First-principles data

At the PBEsol ΔSCF on HSE06 geometries level, a Hf atom (bonded to 5 O at 1.94 to 2.18 Å; 2.2 Å from the defect's centre; 0.4 Å into the amorphous SiO2 from the SiO2/HfO2 interface nearest the channel's upper face) at an O vacancy (charge 0; 1.0 Å into the amorphous SiO2 from the SiO2/HfO2 interface nearest the channel's upper face) in a stack of HfO2/SiO2 on Si(110) (remark: atoms' shifts narrowly missed their lab check; one small model of the interface; a final state kept from drawing electrons into an empty level; the frozen core made Hf's shifts 21% too large in test molecules; includes this model's interface dipole) shows a Hf 4f CLS vs. mean BE inside defect-free a-HfO2 of 0.26 eV, an initial-state Hf 4f CLS vs. the mean line of the defect-free a-HfO2 interior of 0.42 eV and a final-state shift ΔEFS(Hf 4f) vs. the mean line inside a-HfO2 without the defect of -0.16 eV.
At the HSE06 ΔSCF level, a Hf atom (bonded to 1 H at 1.95 Å and 7 O at 2.02 to 2.35 Å; bonded to the added H; 1.0 Å into the orthorhombic HfO2 from the interface) at interstitial H (charge -1; 1.1 Å into the orthorhombic HfO2 from the interface) in a stack of o-HfO2(100) on a-SiO2 (remark: atoms' shifts narrowly missed their lab check; one small model of the interface; the frozen core made Hf's shifts 21% too large in test molecules) shows a Hf 4f core-level shift relative to the same atom in the defect-free structure of -0.71 eV.